Simulation summary

the reaction Ru(MeCp)2(g) + 12 HCOOH(g) → Ru(s) + 24 CO(g) + 19 H2(g) was studied in r²SCAN+rVV10//rev-vdW-DF2 (remark: this method missed its lab check, putting depositions too far uphill), where its electronic reaction energy equals 32.21 eV, its reaction free energy with each gas at 1 bar (200 °C) equals 7.28 eV, its reaction free energy with each gas at 1 bar (300 °C) equals 3.12 eV and its reaction free energy with each gas at 1 bar (400 °C) equals -1.07 eV. the reaction Mo(N(CH3)2)4(g) + 2 chd(g) → Mo(s) + 2 cyclo[CH2CH2CH2CH2CHCH](g) + 4 CH3NCH2(g) (chd: 1,3-cyclohexadiene) was studied in r²SCAN+rVV10//rev-vdW-DF2 (remark: this method missed its lab check, putting depositions too far uphill), where its electronic reaction energy equals 0.75 eV, its reaction free energy with each gas at 1 bar (200 °C) equals -1.64 eV, its reaction free energy with each gas at 1 bar (300 °C) equals -2.09 eV and its reaction free energy with each gas at 1 bar (400 °C) equals -2.54 eV. the reaction Rh(CH2CHCH2)3(g) + 6 chd(g) → Rh(s) + 6 C6H6(g) + 3 CH3CHCH2(g) + 9/2 H2(g) (chd: 1,3-cyclohexadiene) was studied in r²SCAN+rVV10//rev-vdW-DF2 (remark: this method missed its lab check, putting depositions too far uphill), where its electronic reaction energy equals -2.76 eV, its reaction free energy with each gas at 1 bar (200 °C) equals -7.82 eV, its reaction free energy with each gas at 1 bar (300 °C) equals -8.67 eV and its reaction free energy with each gas at 1 bar (400 °C) equals -9.53 eV. Within optB88-vdW//rev-vdW-DF2, the reaction 1/2 [CoCl2]2(g) + SiCl4(g) + 3 H2(g) → CoSi(s) + 6 HCl(g) (remark: this method missed its lab check, putting depositions too far uphill) is found to have an electronic reaction energy of 1.57 eV, a reaction free energy with each gas at 1 bar (200 °C) of 0.62 eV, a reaction free energy with each gas at 1 bar (300 °C) of 0.42 eV and a reaction free energy with each gas at 1 bar (400 °C) of 0.22 eV. Within RPBE//rev-vdW-DF2, the reaction Ti(CH3CH(CH3)O)4(g) + 5 AlH3(N(CH3)3)(g) → TiAl(s) + 4 AlH2(CH3CH(CH3)O)(g) + 5 N(CH3)3(g) + 7/2 H2(g) (remark: this method missed its lab check, putting depositions too far uphill) is found to have an electronic reaction energy of 2.40 eV, a reaction free energy with each gas at 1 bar (200 °C) of -2.52 eV, a reaction free energy with each gas at 1 bar (300 °C) of -3.44 eV and a reaction free energy with each gas at 1 bar (400 °C) of -4.37 eV. Within rev-vdW-DF2, the reaction Pt(CH3)3Cp(g) + 2 SiH3Cl(g) → PtSi(s) + CpH(g) + SiCl2(g) + 3/2 C2H4(g) + 4 H2(g) (remark: this method missed its lab check, putting depositions too far uphill) is found to have an electronic reaction energy of 0.00 eV, a reaction free energy with each gas at 1 bar (200 °C) of -3.03 eV, a reaction free energy with each gas at 1 bar (300 °C) of -3.57 eV and a reaction free energy with each gas at 1 bar (400 °C) of -4.11 eV. Within optB88-vdW//rev-vdW-DF2, the reaction IrF₆(g) + 3/2 SiH₄(g) → Ir(s) + 3/2 SiF₄(g) + 3 H₂(g), per Ir atom deposited (remark: this method missed its lab check, putting depositions too far uphill) is found to have an electronic reaction energy of -13.63 eV, a reaction free energy with each gas at 1 bar (200 °C) of -14.70 eV, a reaction free energy with each gas at 1 bar (300 °C) of -14.91 eV and a reaction free energy with each gas at 1 bar (400 °C) of -15.12 eV. the reaction MoOCl4(g) + 2 SiCl4(g) + 7 H2(g) → MoSi2(s) + 12 HCl(g) + H2O(g) was studied in rev-vdW-DF2 (remark: this method missed its lab check, putting depositions too far uphill), where its electronic reaction energy equals 5.30 eV, its reaction free energy with each gas at 1 bar (200 °C) equals 3.11 eV, its reaction free energy with each gas at 1 bar (300 °C) equals 2.62 eV and its reaction free energy with each gas at 1 bar (400 °C) equals 2.13 eV. Within r²SCAN+rVV10//rev-vdW-DF2, the reaction Co(acac)2(g) + 2 SiH4(g) → CoSi2(s) + 2 CH3CCH(g) + C2H4(g) + 2 CO(g) + 3 H2(g) + 2 H2O(g) (acac: acetylacetonate) (remark: this method missed its lab check, putting depositions too far uphill) is found to have an electronic reaction energy of 5.38 eV, a reaction free energy with each gas at 1 bar (200 °C) of -0.01 eV, a reaction free energy with each gas at 1 bar (300 °C) of -1.05 eV and a reaction free energy with each gas at 1 bar (400 °C) of -2.08 eV. the reaction WCl₆(gas) + 10 SiH₃Cl(gas) ⟶ WSi₂(solid) + 8 SiCl₂(gas) + 15 H₂(gas) was studied in r²SCAN+rVV10//rev-vdW-DF2 (remark: this method missed its lab check, putting depositions too far uphill), where its electronic reaction energy equals 8.38 eV, its reaction free energy with each gas at 1 bar (200 °C) equals 0.27 eV, its reaction free energy with each gas at 1 bar (300 °C) equals -1.23 eV and its reaction free energy with each gas at 1 bar (400 °C) equals -2.75 eV.